First-principles data

Within BEEF-vdW on rev-vdW-DF2 geometries, an ordered monolayer of the carboxylic acid C12H22O2 (R-COOH → RCOO* + ½ H2, R = undec-10-enyl) on clean molybdenum (110) surface (coverage 4.09 molecules nm⁻², 2 per surface cell) (remark: not checked against measurements; a carboxylate has bent over, and binds through its carbon too) is found to have a ΔE_rxn per molecule (vs uncoated surface + gas, negative if favourable) of -2.34 eV.